First-principles data

compound  case  functional  remark  result
gaseous IrMe⁺  quartet, cation of: methyliridium  ωB97X-D3(BJ)  -  charge on the Ir atom from Hirshfeld population analysis (HPA) 0.82 e; q_Hirshfeld(CH₃) 0.18 e; Hirshfeld spin population ρ_spin(Ir) 2.84; Hirshfeld spin population of the methyl group 0.16
gaseous Ir(NH2)  name: amidoiridium  ωB97X-D3(BJ)  -  charge on the Ir atom from Hirshfeld population analysis (HPA) 0.02 e; sum of Hirshfeld atomic charges in the amido ligand -0.02 e; Hirshfeld spin population ρ_spin(Ir) 1.74; Hirshfeld spin population ρs(amido) 0.26
gaseous IrMe(CO)4  name: tetracarbonyl(methyl)iridium  ωB97X-D3(BJ)  -  charge on the Ir atom from Hirshfeld population analysis (HPA) 0.04 e; q_Hirshfeld(CH₃) -0.12 e; Hirshfeld q_min(CO ligand) 0.01 e; most positive Hirshfeld charge on a single CO ligand 0.04 e
gaseous Ir(O2CH)  name: (formato)iridium  ωB97X-D3(BJ)  a ground state's spin is unsure  charge on the Ir atom from Hirshfeld population analysis (HPA) 0.24 e; Hirshfeld charge on the formato ligand -0.24 e; Hirshfeld spin population ρ_spin(Ir) 1.85; Hirshfeld spin population on the formato ligand 0.15
gaseous IrF2(OH)⁺  doublet, cation of: difluoro(hydroxo)iridium  ωB97X-D3(BJ)  -  charge on the Ir atom from Hirshfeld population analysis (HPA) 0.87 e; Hirshfeld (stockholder) charge of each F atom -0.02 e; Hirshfeld charge on the OH ligand 0.17 e; Hirshfeld spin population ρ_spin(Ir) 0.79; per-atom F Hirshfeld spin population 0.12; Hirshfeld spin population on the hydroxo ligand -0.03
gaseous Ir(OH)2⁻  triplet, anion of: dihydroxoiridium  ωB97X-D3(BJ)  -  charge on the Ir atom from Hirshfeld population analysis (HPA) -0.34 e; sum of the O and H Hirshfeld charges in each hydroxo ligand -0.33 e; Hirshfeld spin population ρ_spin(Ir) 1.68; Hirshfeld Nα − Nβ for each hydroxo ligand 0.16
gaseous Ir(C5Me5)(CO)2  name: dicarbonyl(pentamethylcyclopentadienyl)iridium  ωB97X-D3(BJ)  -  charge on the Ir atom from Hirshfeld population analysis (HPA) 0.04 e; Hirshfeld charge on the pentamethylcyclopentadienyl ligand 0.10 e; Hirshfeld group charge per coordinated carbonyl -0.07 e